DFT results

| Crystal | Space group | Case | measured | Method | Electron work function [eV] |
|---|---|---|---|---|---|
| fcc copper | - | (111) surface plane, film thickness 8.3 Å | work function 4.94 eV (single crystal, (111) face, clean surface) | DFT-PBEsol | 4.89 |
| TaVN2 | Imm2 | (100) surface, 5.7 Å film | - | DFT (r2SCAN) | 4.38 |
| S-phase MgCuAl₂ | - | (001) surface plane, film thickness 7.0 Å | - | DFT (r2SCAN) | 4.05 |
| trigonal tellurium | - | (0001) surface plane, film thickness 4.0 Å | Te (P3121): work function 4.7 eV (contact potential) | DFT-PBEsol | 4.18 |
| scandium(III) nitride | - | film with its surfaces parallel to the (001) planes, around 11 angstroms thick, outermost scandium swapped out for titanium | - | DFT-PBEsol | 3.12 |
| monoclinic Pt₄GeSi | C2/m | (100) surface plane, film thickness 10.0 Å | - | r2SCAN+SOC | 4.94 |
| 1T-platinum(IV) selenide | - | ultrathin sheet, 4L | - | rev-vdW-DF2 | 4.82 |
| monoclinic Mg₄PdZn | C2/m | (100) surface plane, film thickness 5.1 Å | - | DFT-PBE | 3.53 |
| cubic TaNb₃ | Fm-3m | (110) surface plane, film thickness 9.4 Å | - | DFT (r2SCAN) | 4.69 |
| Ti2Nb3CN4 | Immm | (010) surface, 6.5 Å film | - | DFT-PBE | 3.09 |
| monoclinic Ta₃Ge₄Si₂ | C2 | (001) surface plane, film thickness 6.7 Å | - | DFT (r2SCAN) | 4.31 |
| ε-Cu₃Sn | Pmmn | (100) surface plane, film thickness 8.5 Å | - | WC | 4.56 |